Zr2MnCu (P4/mmm, #123) | r2SCAN meta-GGA | computed band gap: 0.00 eV
Tl2MoO2F4 (Ama2) | r2SCAN shifted to the HSE06 gap | onset of direct absorption at 1 per μm: 4.31 eV | computed onset above band gap: 0.14 eV | onset of direct absorption at 10 per μm: 4.38 eV | direct absorption at 589 nm: 0.00 per μm | efficiency of an ideal solar cell 0.5 μm thick by direct absorption: 0.0 %
FrAuS (Cmcm) | r2SCAN+rVV10 shifted to the HSE06 gap | onset of direct absorption at 1 per μm: 2.95 eV | computed onset above band gap: 0.35 eV | onset of direct absorption at 10 per μm: 4.02 eV | direct absorption at 589 nm: 0.00 per μm | efficiency of an ideal solar cell 0.5 μm thick by direct absorption: 4.6 %
LaRuGe2 (P21/m, #11) | r2SCAN meta-GGA | nearest neighbours (Ru–Ge): 2.40 Å | nearest neighbours (La–Ge): 3.11 Å